Computed values

Formula; Symmetry; Case; Functional; Remark; Result; measured
WMo3Se5Te3; P3m1; at 2 GPa; rev-vdW-DF2; -; cell volume per atom 21.3 Å³ per atom; -
Hf1 Pt1 Se4; P2/m, No. 10; -; PET-OMat-S+D3(BJ) (machine-learned potential); -; cell volume per atom 22.6 Å³ per atom; -
Mo1 S1 Te3 W1; P3m1, No. 156; -; HSE06 hybrid DFT; -; calculated minimum vertical band gap 0.790 eV; -
In2Ga6Te3Se5; P3m1; at 1 GPa; PBE+D3(BJ); -; me* 0.07 m₀; -
NiAs-type MoN; P63/mmc; -; DFT (PBE); -; E_form -0.46 eV/atom; MoN (phase not stated): formation enthalpy -70 kJ/mol
Co1 Si1 V1; Pnma, No. 62; (100) plane strained biaxially by -3%, remaining dimensions unchanged; DFT (PBE); -; "mean nearest-neighbor separation 2.285 Å; minimum first-shell distance around Co 2.194 Å; maximum distance from Co to its first-shell neighbors 2.270 Å"; -
Ce; P6_3/mmc, No. 194; -; DFT (PBEsol); doubtful; "near-Fermi-level density of states (DOS, window half-width ≈ 0.2 eV) 2.655 states/eV per atom; mean carrier speed at the Fermi energy 2.663 10⁵ m/s"; -
HfZr2S6; P-3m1; -4.5% biaxial strain in the (0001) plane, other dimensions held; DFT (PBEsol); -; "E_strained − E_unstrained 82.45 meV per atom; average in-plane normal stress (+ tensile, − compressive) -17.47 GPa"; -